Calculated properties

SiO2/Si0.75Ge0.25(110) strained to Si, Si dangling bond (backed by three Si, a centre of the Pb family) near the interface, 0.9 Å into the Si0.75Ge0.25 from interface 1, total charge 0, reaction: Si• + HCl → Si-Cl + H by r2SCAN (remark: one path at one site in one model; the released atom ends up bonded, not free; not checked against measurements) → energy of the initial state with respect to the neutral dangling bond plus free HCl 0.85 eV, energy of the transition state with respect to the neutral dangling bond plus free HCl 1.04 eV, reaction energy from isolated reactants to isolated products 0.72 eV
single gas-phase pair of neutral Ca and Cr atoms, state: lowest found, ratio: interaction energy / unscreened nuclear repulsion energy by scalar-relativistic r2SCAN (remark: not checked against measurements) → screening function at r = 1.1 Å 0.00719, screening function at r = 1.2 Å 0.00506, screening function at r = 1.3 Å 0.00353, screening function at r = 1.4 Å 0.00246, screening function at r = 1.5 Å 0.00174, screening function at r = 1.6 Å 0.00128